Compound & Symmetry & Case & Functional & Result & measured \\
\hline
SnCs$_2$Cl$_4$Br$_2$ & I4/mmm, #139 & Cl-site Te, 1 out of 16 & DFT-HSE06 & theoretical widest gap near the Fermi level 1.475 eV; theoretical gap between filled and empty levels 1.475 eV; net spin moment of the cell 1 μB; largest spin moment on one atom 0.546 μB & - \\
Zn$_2$SiO$_4$ & I-42d, #122 & Si-site Se, 1 out of 6 & DFT-HSE06 & theoretical widest gap near the Fermi level 2.813 eV; theoretical gap between filled and empty levels 2.813 eV & undoped Zn2SiO4 (willemite, R-3): band gap 5.4 eV \\